- MnAl (C2/m), (100) surface: DFT (r2SCAN) work function Φ 4.68 eV
- (211) PtSn surface (Pm-3m, #221): r2SCAN+rVV10 work function Φ 4.43 eV